Al3Ga4P2As5 in Imm2, #44, pressure: 4 GPa / DFT (PBEsol) / V/N 21.0 Å^3/atom